Simulation summary

ZnVO3 (Cmcm), at 300 K by r²SCAN+U → lattice thermal conductivity within one 100 nm grain (a) 4.2 W/(m K), lattice thermal conductivity within one 100 nm grain (b) 3.4 W/(m K), lattice thermal conductivity within one 100 nm grain (c) 6.0 W/(m K)
rhombohedral PrZnPO, temperature: 300 K by DFT-r2SCAN → lattice thermal conductivity within one 100 nm grain (a) 6.4 W/(m K), lattice thermal conductivity within one 100 nm grain (b) 6.4 W/(m K), lattice thermal conductivity within one 100 nm grain (c) 2.7 W/(m K)
BiAu3O6 (C2/m), at 300 K by DFT-r2SCAN → lattice thermal conductivity within one 100 nm grain (a) 2.5 W/(m K), lattice thermal conductivity within one 100 nm grain (b) 4.0 W/(m K), lattice thermal conductivity within one 100 nm grain (c) 1.8 W/(m K)
BaSrMgSbP (Cmc2<sub>1</sub>), temperature: 300 K by r²SCAN+rVV10 → lattice thermal conductivity within one 100 nm grain (a) 3.1 W/(m K), lattice thermal conductivity within one 100 nm grain (b) 1.1 W/(m K), lattice thermal conductivity within one 100 nm grain (c) 1.6 W/(m K)
BaNi2(AsO4)2 (R-3), at 600 K by r²SCAN+U → lattice thermal conductivity within one 100 nm grain (a) 2.2 W/(m K), lattice thermal conductivity within one 100 nm grain (b) 2.2 W/(m K), lattice thermal conductivity within one 100 nm grain (c) 0.94 W/(m K)
Ca2NiCoSi4O12 (C2), at 600 K by r²SCAN+U → lattice thermal conductivity within one 100 nm grain (a) 2.7 W/(m K), lattice thermal conductivity within one 100 nm grain (b) 2.5 W/(m K), lattice thermal conductivity within one 100 nm grain (c) 5.0 W/(m K)
O3-sodium chromium oxide (R-3m), temperature: 300 K by r²SCAN+U → lattice thermal conductivity within one 100 nm grain (a) 23 W/(m K), lattice thermal conductivity within one 100 nm grain (b) 23 W/(m K), lattice thermal conductivity within one 100 nm grain (c) 6.7 W/(m K)
Mg3PtO2(BO3)2 (C2/m), at 300 K by DFT-r2SCAN → lattice thermal conductivity within one 100 nm grain (a) 4.6 W/(m K), lattice thermal conductivity within one 100 nm grain (b) 26 W/(m K), lattice thermal conductivity within one 100 nm grain (c) 12 W/(m K)
ZnCoF<sub>6</sub> (R-3), temperature: 300 K by r²SCAN+U → lattice thermal conductivity within one 100 nm grain (a) 3.8 W/(m K), lattice thermal conductivity within one 100 nm grain (b) 3.8 W/(m K), lattice thermal conductivity within one 100 nm grain (c) 5.0 W/(m K)
MgHf<sub>2</sub>O<sub>5</sub> (Cmcm), temperature: 600 K by DFT-r2SCAN → lattice thermal conductivity within one 100 nm grain (a) 4.3 W/(m K), lattice thermal conductivity within one 100 nm grain (b) 2.8 W/(m K), lattice thermal conductivity within one 100 nm grain (c) 3.0 W/(m K)
CuHg<sub>2</sub>BS<sub>4</sub> (I-4), temperature: 300 K by DFT-r2SCAN → lattice thermal conductivity within one 100 nm grain (a) 0.72 W/(m K), lattice thermal conductivity within one 100 nm grain (b) 0.72 W/(m K), lattice thermal conductivity within one 100 nm grain (c) 0.45 W/(m K)
Sr<sub>3</sub>Ga<sub>4</sub>O<sub>9</sub> (P-1), temperature: 600 K by DFT-r2SCAN → lattice thermal conductivity within one 100 nm grain (a) 1.1 W/(m K), lattice thermal conductivity within one 100 nm grain (b) 1.3 W/(m K), lattice thermal conductivity within one 100 nm grain (c) 1.3 W/(m K)